pre-reactive complex for gas-phase ligand exchange between Al(C2H5)(CH3)2 and Zn(C2H5)2 to form Al(C2H5)2(CH3) and Zn(C2H5)(CH3), calculated as a singlet / ωB97X-D3(BJ) / Zn-C distance (bond that the reaction forms) 2.70 Å / Zn-C Mayer bond order (bond that the reaction forms) 0.11